Computed values

Crystal  Symmetry  Functional  Remark  Energy of mixing from Zn2ZrTi3O10 and Zn2ZrSn3O10 in the Cm structure [meV/atom]
monoclinic O10Sn2TiZn2Zr  Cm  BLYP  doubtful: it includes the strain energy of another functional's geometry  18.48